Computed values

Compound & Space group & Method & ΔH$_f$ [eV per atom] \\
\hline
LaZnGa & P6$_3$mc, no. 186 & DFT (PBE) & -0.56 \\